With GGA-PBEsol, we obtain for a phosphorus adatom on copper (111) (remark: not checked against measurements) a ΔE_ads from the free atom (negative = exothermic) of -4.146 eV.

With r2SCAN+rVV10, we obtain for a single W adatom on one layer of pseudomorphic Au on W(110) (remark: this method missed its lab check on metal adatoms; a lower site may have been missed; the adatom is metastable, as it's lower once it enters or rearranges the surface; functionals disagree on its spin; the added element's arrangement is assumed) a ΔE_ads from the free atom (negative = exothermic) of -3.494 eV.